First-principles data

HF attack on the Si–N bond of Si(SiH3)2(NH2)–NHSiH3 (SiRN cluster model) in water (explicit solvation by 3 further H2O, 1 mol dm⁻³ etchant, associative mechanism as an alternative to the lowest route found) was studied in ωB97M-V/C-PCM//B3LYP-D4 (remark: this method missed its lab check; rough, as a constrained structure stands in for a saddle; ωB97M-V's Si-N barriers are far below those from measured etch rates), where its activation free energy at 25 °C (largest rise from the reactants or any earlier minimum) equals 81.4 kJ/mol.

Within r²SCAN+rVV10, the band of the Si-H stretch of SiH bonded to three Si (one mode per cell) at the reacting site after the step O-H* + O-HfCl3* → (O)2HfCl2* + HCl (earlier: HfCl4 binds at O-H and loses Cl as HCl) on (OH + H)/Si(100)-(2×1) with one pair on every dimer and all pairs oriented alike along the row (1.2 nm² supercell) (remark: the product may have lower forms) is found to have an average length of the bonds undergoing the stretching vibration of 1.494 angstrom and a longitudinal interatomic force constant (Cartesian IFC) of the bond of 16.0 eV/Å².

Within G0W0@ωB97X-D3(BJ)//ωB97X-D3(BJ), gaseous HfMeCl2 (name: dichloro(methyl)hafnium) (remark: not checked against measurements) is found to have a binding energy of the occupied level numbered 1 from the HOMO, degenerate sets counted once of 7.6 eV, a binding energy of the occupied level numbered 2 from the HOMO, degenerate sets counted once of 10.5 eV, a binding energy of the occupied level numbered 3 from the HOMO, degenerate sets counted once of 12.1 eV, a binding energy of the occupied level numbered 4 from the HOMO, degenerate sets counted once of 12.3 eV, a binding energy of the occupied level numbered 5 from the HOMO, degenerate sets counted once of 12.8 eV and a binding energy of the occupied level numbered 6 from the HOMO, degenerate sets counted once of 13.6 eV.

Within LAK on r²SCAN geometries, a Ga atom (bonded to 5 O; 2.91 Å from the defect) at interstitial H (charge +1; as a hydroxyl; nearest metals In at 2.5 Å, In at 2.7 Å, Ga at 2.7 Å, In at 2.7 Å and In at 2.9 Å) in non-crystalline In-Ga oxide of metal composition In:Ga = 2:1 (remark: such values missed their lab check; a learned potential made the glass) is found to have a ⁷¹Ga quadrupolar coupling constant C_Q of 15.1 MHz.

Within r²SCAN+rVV10//rev-vdW-DF2, the reaction Ru(C2H5)Cp(CO)2* + O* → Ru(C2H5)Cp(CO)* + CO2* on Ru(10-11) (remark: this method puts whole depositions too far uphill; a bond is so stretched that an adsorbate may be little more than its pieces) is found to have an energy change of the surface reaction, each species adsorbed on its own of -0.07 eV.

hydroxylated bixbyite In2O3(111) (3.4 bridging OH per nm²) with adsorbed NF3 (adsorbed as the whole molecule, 0.56 per square nanometre) was studied in ωB97M-V//r²SCAN+rVV10 (remark: not checked against measurements; at best metastable, as a reacted form is lower in r2SCAN+rVV10), where its energy of adsorption, negative when adsorption is favorable equals -0.38 eV.

A Zn atom (bonded to 4 O; 2.75 Å from the defect) at interstitial H (charge -1; as a hydroxyl; nearest metals Ga at 2.4 Å, Ga at 2.5 Å, Zn at 2.8 Å, Ga at 2.9 Å and Ga at 3.0 Å) in non-crystalline Ga-Zn oxide of metal composition Ga:Zn = 5:1 was studied in r²SCAN (remark: not checked against measurements; a learned potential made the glass; metals trap two of the electrons; includes a lasting rearrangement of the glass; without the cell's charged background, about 0.2 eV higher per unit of positive charge; with the core hole its sign may differ), where its ΔEB(Zn 1s, initial state) with respect to the pristine-film Zn average equals 0.07 eV and its initial-state Zn 1s core-level binding energy shift relative to the same atom in the defect-free structure equals 0.17 eV.

the addition OsO4(g) + HF(g) → OsO3(OH)F(g) was studied in CCSD(T)//ωB97X-D3(BJ) (remark: not checked against measurements; its basis overbinds saddles with such heavy atoms, so the barrier is probably too low), where its enthalpy of activation at 298 K (singlet pathway, from separated reactants) equals 91.3 kJ/mol.

The reaction NiI* + Cl* + HI(g) → NiI2* + HCl(g) at the added Ni atom (originally bonded to 4 Cl) on NiCl2(10-14) with one added NiCl2 unit (1.44 nm² cell) was studied in rev-vdW-DF2//r²SCAN+rVV10 (remark: not checked against measurements; a lower magnetic state may exist; its electronic state is in doubt), where its ΔE_rxn for the ligand-uptake step equals -0.36 eV.

α-quartz SiO2(0001) with 9.7 F per nm², after replacing 4.2 O per nm² by 2 F each (1.44 nm² cell) was studied in rev-vdW-DF2//r²SCAN+rVV10, where its modification-induced vacuum level shift, measured against the potential deep inside the slab equals 0.03 eV.

Within r²SCAN, C on Si's site next to C on Si's site in 3C-SiC (space group F-43m) (3C polytype, charge +1, Cs symmetry, atom: the defect's C with the shorter distance to its nearest C, with 3 C as neighbours) is found to have an Einstein wavenumber ν̃_E in the stiffest direction with the remaining atoms held fixed of 823 cm-1, an Einstein wavenumber along the intermediate principal axis (all other atoms fixed) of 813 cm-1 and a single-atom vibrational frequency in the softest direction with all other atoms frozen of 591 cm-1.

the reactant complex of the gas-phase ligand exchange Co(Me-amd)2 + Zn(C2H5)2 → Co(Me-amd)(C2H5) + Zn(Me-amd)(C2H5) (quartet; Me-amd: N,N'-dimethylacetamidinate) was studied in PBE0-D3(BJ)//ωB97X-D3(BJ) (remark: not checked against measurements), where its ΔH_298 with respect to the isolated reactants equals -49.9 kJ/mol.

Within r²SCAN-D4/SMD//B3LYP-D4, the cleavage of the Sn–O bond by HF in water for the Sn(OH)F2-OSn(OH)3 cluster model of SnO2 (3 additional explicit water molecules, 1 M etchant, alternative to the lowest pathway found, incoming group binds to the metal first) (remark: this method missed its lab check; the metal has fewer neighbors than in many solids, so may react far more easily than its film; the metal may hold too few waters; ωB97M-V's barriers on metals are below measured ones; forms with a further bridge, which can be much lower, were left out) is found to have an activation free energy at 25 °C (largest rise from the reactants or any earlier minimum) of 65.4 kJ/mol.

Within PBEsol on HSE06 geometries, sulfur on the oxygen site (S_O) in monoclinic ZrO2 (space group P21/c, no. 14) (charge +3, spin 1/2, on the O site with 3 Zr at a mean 2.09 Å, about C1 symmetry, nucleus: O with 1 S at 1.64 Å and 3 Zr at 2.25 to 2.38 Å, 1.64 Å from the atom with the most spin) (remark: this charge is never the stable one) is found to have an isotropic ¹⁷O hyperfine constant A_iso of -9.92 MHz, a uniaxial hyperfine constant b of the oxygen-17 nucleus (A∥ = a + 2b) of -17.5 MHz, a nuclear quadrupole coupling constant of ¹⁷O of -7.27 MHz and a site spin magnetisation (Voronoi-cell integration) of 0.102 electrons.

Within r²SCAN with a full core hole, an O atom (neighbours Ga at 1.82 Å (which has 4 O), Zn at 1.97 Å (5 O), In at 2.13 Å (6 O)) in In-Ga-Zn oxide (amorphous, 3:2:1 metal atomic ratio) (defect-free quenched configuration #2, spectral broadening 1 eV, measured ZnO peak used as the energy calibration standard) (remark: such values missed their lab check; a learned potential made the glass) is found to have a X-ray absorption onset E_onset at the O K edge (0.25 Mb criterion) of 532.12 eV, a center of gravity of the O K-edge absorption from 528 to 548 eV of 538.33 eV, a location of the 1st of 2 maxima in the O K-edge absorption cross-section of 534.7 eV and an energy of the 2nd of 2 maxima in the oxygen K-edge X-ray absorption spectrum of 538.1 eV.

Within r²SCAN on HSE06 geometries, the hydrogen–silicon complex (H_i–Si_Y) in cubic Y2O3 (charge +1, spin 1/2, on the Y site with 6 O at a mean 2.28 Å, about C1 symmetry, nucleus: O with 1 Si at 1.67 Å and 3 Y at 2.34 to 2.63 Å, 1.67 Å from the atom with the most spin) (remark: this charge is never the stable one; in a test radical the isotropic part was over 25% off the all-electron value) is found to have an isotropic ¹⁷O hyperfine constant A_iso of -67.9 MHz and a uniaxial hyperfine constant b of the oxygen-17 nucleus (A∥ = a + 2b) of -12.5 MHz.

The silicon–silver complex (Si_Zn–Ag_Zn) in ZnO (charge +1, atom: Si with 4 O at 1.63 to 1.67 Å, part of the defect) was studied in PBEsol ΔSCF on r²SCAN geometries (remark: such values missed their lab check; the frozen core may make Si's shifts 10 to 20% too large), where its Si 2p BE shift referenced to the silicon-on-zinc defect with charge +2 equals -0.48 eV.

the reaction Ir(CH2CHCHCH2)(Cp)* → Ir(CH2CHCHCH2)* + (Cp)* on Ir(211) precovered with 1.6 (Cp) per nm² (1.82 nm² surface supercell) was studied in harmonic transition-state theory on rev-vdW-DF2 (remark: this method missed its lab check on clean surfaces' barriers; the barrier may be too high, as the path starts above the reactants' lowest state; DFT didn't follow the whole path; may be too fast, as any rise to the separated fragments isn't counted), where its log10(k1/s⁻¹), forward step, T = 200 °C equals -3.4, its log10(k1/s⁻¹), forward step, T = 300 °C equals -0.7, its log10(k1/s⁻¹), forward step, T = 400 °C equals 1.2 and its log10(sr) at 300 °C, with sr the reactive sticking coefficient without blocking by the layer equals 0.0.

The reaction H(surface) + HCl(g) → Cl(surface) + H2(g) on H-passivated Ge(111) (one H per top Ge atom) in which 0.8 H/nm² have been swapped for Cl (surface unit cell of 1.25 nm²) was studied in RPBE//r²SCAN+rVV10 (remark: r2SCAN+rVV10 missed its lab check on metals), where its ΔEr averaged over coverage from 0 to this value equals -0.58 eV.

An O atom (bonded to 2 In and 1 Zn; 3.78 Å from the defect) at interstitial H (charge -1; as a hydroxyl; nearest metals Zn at 2.3 Å, Ga at 2.5 Å, In at 2.7 Å, In at 3.0 Å and Ga at 3.1 Å) in In-Ga-Zn oxide (amorphous, 2:3:1 metal atomic ratio) was studied in r²SCAN (remark: such values missed their lab check; a learned potential made the glass; it may ionize in a larger cell; metals trap two of the electrons, and in HSE06 such forms are almost never as stable as charge +1; includes a lasting rearrangement of the glass), where its ¹⁷O QCC (C_Q) equals 4.44 MHz and its EFG tensor asymmetry equals 0.42.

Within HSE06, the tantalum–silicon complex (Ta_Hf–Si_Hf) in baddeleyite-type HfO2 (q = 0, S = 1/2, approximately C1 symmetry) is found to have a spin population summed over all Hf atoms of 0.04 electrons, a spin population summed over all O atoms of 0.34 electrons, a spin population summed over all Si atoms of 0.60 electrons and a spin population summed over all Ta atoms of 0.01 electrons.

Within r²SCAN, AlP (space group F-43m, no. 216) (sheared along [-1-12] on (111), cell otherwise free to relax) is found to have an initial shear modulus of 42 GPa.

An O atom (bonded to 4 In; 3.35 Å from the defect) at interstitial H (charge -1; as a hydroxyl; nearest metals Zn at 2.6 Å, In at 2.9 Å, In at 2.9 Å, Ga at 3.0 Å and In at 3.1 Å) in In-Ga-Zn oxide (amorphous, 3:1:1 metal atomic ratio) was studied in LAK on r²SCAN geometries (remark: such values missed their lab check; a learned potential made the glass; it may ionize in a larger cell; metals trap two of the electrons, and in HSE06 such forms are almost never as stable as charge +1), where its ¹⁷O QCC (C_Q) equals 2.04 MHz.

Within r²SCAN, the phosphorus–magnesium complex (P_In–Mg_In) in InP (charge -1, atom: Mg with 4 P at 2.49 to 2.59 Å, part of the defect) is found to have a ground-state q_Bader(Mg) of 1.55 e.